{"compound": "2H-MoTe2", "space_group": "P63/mmc", "system": "interstitial Ru, with the pure elements as reservoirs", "method": "rev-vdW-DF2 with HSE06 band edges", "remark": "a lower state may be missing; not checked against measurements", "defect formation energy E^f for a mid-gap Fermi level [eV]": 2.26, "q minimizing the formation energy E_f(q) at EF = Eg/2 above the VBM [e]": 1}
{"compound": "Cl-terminated Si(100)-(2×1) (one Cl per dimer atom)", "system": "C atom (in CH3; bonded to 3 H, and to Si of the surface) of reacted AlHMe2 (split into CH4AlCl (with Cl from the slab, on Cl) and CH3 (on Si)), surface coverage 0.85 nm⁻²", "method": "r2SCAN+rVV10", "remark": "other products may be lower", "r(C-H) [angstrom]": 1.09, "adsorbate–substrate bond distance d(C–Si) [angstrom]": 1.87, "z − z(top heavy atom of the adsorbate-free surface) [angstrom]": -0.1}
{"compound": "wurtzite GaN", "space_group": "P63mc", "system": "B on Ga's site next to O on N's site, charge +1, Cs symmetry, local vibrational mode: the 2nd highest of 10", "method": "PBEsol at r2SCAN's lattice", "harmonic frequency [1/cm]": 912}
{"compound": "O-vacancy defect in a-In-Ga-Sn-O of metal composition In:Ga:Sn = 4:1:1 (atomic)", "method": "DFT-r2SCAN", "remark": "a learned potential made the glass; probably too shallow; leaves out levels buried in the valence band; some of its traps are shallow in r2SCAN, and may ionise in a larger cell", "standard deviation over sites of the occupied Kohn-Sham defect level, charge 0 [eV]": 0.31}
{"compound": "dissociation of adsorbed Al(CH3)2Cl into adsorbed Al(CH3)Cl and CH3 on the Al/Sc-terminated Al3Sc(111) surface already bearing 8.6 CH3 per nm²", "system": "lateral cell area: 1.16 nm²", "method": "harmonic transition-state theory on optB88-vdW//rev-vdW-DF2", "remark": "the same calculation in rev-vdW-DF2 missed its lab check on clean surfaces' barriers; may be too fast, as any rise to the separated fragments isn't counted", "log₁₀ of the forward rate constant kf (s⁻¹) at 200 °C": -13.3, "log₁₀ of the forward rate constant kf (s⁻¹) at 300 °C": -9.0, "log₁₀ of the forward rate constant kf (s⁻¹) at 400 °C": -6.1, "log10 of the probability of reaction per impinging gas molecule at 300 °C, provided the layer does not block it": -19.7}
{"compound": "bilayer of MoSiGeN4 (N-Si-N-Mo-N-Ge-N from the bottom) on MoSi2N4 in AbBcBbA CaAbAaC stacking", "system": "bottom-up stacking notation, uppercase anions, strained into a commensurate 1×1 cell", "method": "rev-vdW-DF2", "remark": "not checked against measurements", "VB edge position relative to E_vac on the upper side [eV]": -6.055, "conduction band edge with respect to the vacuum level above the slab [eV]": -4.659}
{"compound": "clean monoclinic HfO2(-111) surface", "system": "C atom (bonded to 3 H and N; one of 3 alike) of intact adsorbed NMe3, surface coverage 0.76 nm⁻²", "method": "r2SCAN+rVV10", "shortest C–H bond length [angstrom]": 1.09, "longest C–H bond [angstrom]": 1.10, "r(C-N) [angstrom]": 1.48, "z − z(top heavy atom of the adsorbate-free surface) [angstrom]": 1.7}
{"compound": "AlN", "system": "Ir_Al center, charge q = -2, electron spin 1, symmetry ≈ C_3v", "method": "r2SCAN on HSE06 geometries", "spin population summed over all Al atoms [electrons]": 0.17, "spin population summed over all Ir atoms [electrons]": 1.27, "spin population summed over all N atoms [electrons]": 0.56}
{"compound": "aqueous [Ba(C2H4O7P2)(H2O)4]²⁻", "system": "distorted capped trigonal prismatic, singlet, ligand bound by 3 phosphoryl O, protonated at alcohol O; ligand, in any protonation state: 1-hydroxyethane-1,1-diphosphonate", "method": "B3LYP-D4/C-PCM with no outer waters", "highest ν_harm [1/cm]": 3846}
{"compound": "GaAs", "system": "Bi_Ga center, most favourable atomic arrangement for each defect charge", "method": "DFT-HSE06", "relaxation volume of the defect with charge 0 [Å³]": 23.6, "formation energy sensitivity to equibiaxial tensile strain in the (001) plane for the defect with charge 0, ∂E_form/∂ε [meV/%]": -122, "strain derivative of the defect formation energy under uniaxial tension along [110], charge state 0 [meV/%]": -60}
{"compound": "reaction Ru(chd)(CO)3* → Ru(CO)3* + chd* on Al-terminated RuAl(100) precovered with 16.1 H per nm²", "system": "1.61 nm² cell, chd: 1,3-cyclohexadiene", "method": "harmonic transition-state theory on rev-vdW-DF2", "remark": "this method missed its lab check on clean surfaces' barriers; a lower path may have been missed; only an estimate, as no saddle converged; may be too fast, as any rise to the separated fragments isn't counted", "log₁₀ of the forward rate constant kf (s⁻¹) at 200 °C": 1.1, "log₁₀ of the forward rate constant kf (s⁻¹) at 300 °C": 3.4, "log₁₀ of the forward rate constant kf (s⁻¹) at 400 °C": 5.1, "log10 of the probability of reaction per impinging gas molecule at 300 °C, provided the layer does not block it": 0.0}
{"compound": "alpha-quartz SiO2", "system": "(N_O–Na_i) defect complex, charge -1, spin 1/2, about C1 symmetry, nucleus: Na with 3 O at 2.25 to 2.27 Å and 1 N at 2.28 Å, part of the defect, 2.8 Å from the atom with the most spin", "method": "PBEsol on HSE06 geometries", "remark": "this charge is never the stable one; the isotropic part lacks core polarization", "isotropic part of the sodium-23 hyperfine tensor [MHz]": 111, "²³Na axial hyperfine parameter b (with A∥ = a + 2b) [MHz]": 7.04}
{"compound": "a single Pd adatom on bare tetragonal W2N(001), of the β-Mo2N type", "method": "transition-state theory on RPBE with rev-vdW-DF2's prefactor", "remark": "the same calculation in r2SCAN+rVV10 missed its lab check on barriers; the surface is metastable, as it has a lower form", "surface-diffusion hop rate per path, second-lowest-barrier direction, 25 °C [s⁻¹]": 1.6e-10, "surface-diffusion hop rate per path, second-lowest-barrier direction, 100 °C [s⁻¹]": 5.4e-06, "surface-diffusion hop rate per path, second-lowest-barrier direction, 250 °C [s⁻¹]": 0.76, "surface-diffusion hop rate per path, second-lowest-barrier direction, 400 °C [s⁻¹]": 550}
{"compound": "cyclo[CCH2CH2CHCCH2CHCH](ads) + O(ads) → cyclo[CCH2CHCHCCH2CHCH](ads) + OH(ads) on Rh(100)", "method": "rev-vdW-DF2", "remark": "this method missed its lab check", "activation energy relative to the separately adsorbed reactants [eV]": 1.13}
{"compound": "α-Al2O3(0001) hydroxylated to 15.3 bridging OH/nm²", "system": "reaction O-H* + (O)2Zr(C5H5)(NMe2)* → (O)3Zr(C5H5)* + HNMe2 (later ligand exchange; following O-H* + ZrCp(NMe2)3 → O-Zr(C5H5)(NMe2)2* + HNMe2 and then O-H* + O-Zr(C5H5)(NMe2)2* → (O)2Zr(C5H5)(NMe2)* + HNMe2; the grafted Zr is bonded to three O of the surface), lateral cell size 1.37 nm²", "method": "rev-vdW-DF2//r2SCAN+rVV10", "remark": "not checked against measurements; the proton has already passed before the step; the starting fragment isn't quite the equation's", "E(separated products) − E(initial state) [eV]": 1.05, "reaction energy to the bound products, pre-desorption [eV]": 0.66, "desorption energy of the gaseous byproduct [eV]": 0.39}
{"compound": "monoclinic ZrO2", "space_group": "P21/c", "system": "C on O's site next to Cl on O's site, charge 0, spin 1/2, on the O site with 4 Zr at a mean 2.21 Å and the O site with 3 Zr at a mean 2.09 Å, about C1 symmetry, nucleus: Zr with 5 O at 2.06 to 2.26 Å, 1 C at 2.31 Å and 1 Cl at 2.43 Å, 2.31 Å from the atom with the most spin", "method": "PBEsol on HSE06 geometries", "remark": "this charge is never the stable one", "⁹¹Zr quadrupole coupling constant CQ [MHz]": -24.0, "local spin population from Voronoi analysis [electrons]": 0.034}
{"compound": "SnF4 surface with (001) orientation", "system": "reaction SnH* + F* + H2(g) → SnH2* + HF(g) at a top Sn atom (originally bonded to 6 F), A = 1.65 nm² per surface cell", "method": "HSE06-D3(BJ)//r2SCAN+rVV10", "remark": "not checked against measurements; a state may be metastable", "reaction energy of ligand uptake [eV]": 0.20}
{"compound": "reaction Ni(iPr-dad)2* → Ni(CH3CH(CH3)NCHCHNC(CH3)CH3)(iPr-dad)* + H* on Al/Ni-terminated NiAl(110) precovered with 4.9 C2H5 per nm²", "system": "1.64 nm² cell, iPr-dad: 1,4-diisopropyl-1,4-diazabutadiene", "method": "rev-vdW-DF2", "remark": "this method missed its lab check on clean surfaces' barriers; the barrier may be too high, as the path starts above the reactants' lowest state", "forward activation barrier from the adsorbed reactant [eV]": 1.56, "transition-state energy relative to the gas-phase reactant [eV]": 0.77, "change in transition-state energy from the clean surface, with both energies relative to the gas [eV]": 1.32}
{"compound": "gaseous In(OH)(Me-amd)2", "system": "name: bis(N,N'-dimethylacetamidinato)(hydroxo)indium", "method": "binary-encounter-Bethe (BEB) theory on G0W0 levels//ωB97X-D3(BJ)", "remark": "not checked against measurements", "total electron-impact ionization cross section at 50 eV [Å²]": 36.2, "total electron-impact ionization cross section at 70 eV [Å²]": 38.6, "total electron-impact ionization cross section at 100 eV [Å²]": 37.9, "total electron-impact ionization cross section at 200 eV [Å²]": 30.6, "total electron-impact ionization cross section at 500 eV [Å²]": 18.3, "total electron-impact ionization cross section at 1000 eV [Å²]": 11.2}
{"compound": "amorphous In-Zn-O with In:Zn = 1:2", "system": "O atom (neighbours Zn at 1.93 Å (which has 4 O), Zn at 1.94 Å (4 O), Zn at 1.99 Å (4 O), Zn at 2.00 Å (4 O)), defect-free, melt-quenched sample 6, broadened by 1 eV, energy scale aligned to the experimental peak of ZnO", "method": "r2SCAN with a full core hole", "remark": "not checked against measurements; a learned potential made the glass", "oxygen K-edge photoabsorption cross section at peak 1 of 2 [Mb]": 0.99, "oxygen K-edge photoabsorption cross section at peak 2 of 2 [Mb]": 1.09}
{"compound": "MoH2Cp2 adsorbed on Si-terminated tetragonal MoSi2(112) precovered with 6.1 Cl per nm²", "system": "lateral cell area: 1.65 nm²", "method": "RPBE//rev-vdW-DF2", "remark": "the same calculation in rev-vdW-DF2 missed its lab check on clean surfaces; the surface itself rearranges; includes a transfer of charge that depends on the cell, and is probably overstated; an adsorbed state may be short-lived; the search may have missed a lower arrangement of the layer; may include a further rebuilding of the surface; it binds differently on the clean surface", "ΔΔE_ads vs. clean surface (positive = weaker binding) [eV]": -0.04}
{"compound": "gaseous Rh(acac)(C2H4)2", "system": "name: (acetylacetonato)bis(ethylene)rhodium", "method": "binary-encounter-Bethe (BEB) theory on G0W0 levels//ωB97X-D3(BJ)", "remark": "not checked against measurements", "⟨σ_ion v⟩ for Maxwellian electrons at kT_e = 2 eV [m³/s]": 1.6e-15, "⟨σ_ion v⟩ for Maxwellian electrons at kT_e = 3 eV [m³/s]": 1e-14, "⟨σ_ion v⟩ for Maxwellian electrons at kT_e = 5 eV [m³/s]": 5.6e-14, "⟨σ_ion v⟩ for Maxwellian electrons at kT_e = 10 eV [m³/s]": 2.6e-13}
{"compound": "the aqueous cleavage of the Si-N bond of SiF3-N(SiH3)2 (a cluster model of silicon nitride) by HF2⁻", "system": "1 further explicit water, etchant at 1 mol/L, associative path", "method": "ωB97M-V/SMD//B3LYP-D4", "remark": "this method missed its lab check; no saddle was found, so a constrained structure stands in for it; with so few waters the separated reactants lie too high, so the etchant seems too reactive", "electronic energy change from the separated reactants to the first transition state (forming the Si-F bond) [kJ mol⁻¹]": -23.7}
{"compound": "(CH3)2NNH2 on acac-precovered Ir(111) (3.1 acac/nm²)", "system": "1.61 nm² cell, acac: acetylacetonate", "method": "RPBE//rev-vdW-DF2", "remark": "the same calculation in rev-vdW-DF2 missed its lab check on clean surfaces; the layer has a lower arrangement that the search missed; the search may have missed a lower arrangement of the layer; the clean surface's cell may differ in width; it binds differently on the clean surface", "ΔΔE_ads vs. clean surface (positive = weaker binding) [eV]": 0.69}